Calculated properties

Compound  Space group  Case  Method  Remark  Density of states N(E) averaged over approximately E$_{F}$ ± 0.2 eV [states/eV per atom]
BaMgAgGe2  I-4m2  (100) surface, 4.5 Å film  HISS+SOC  doubtful  0.377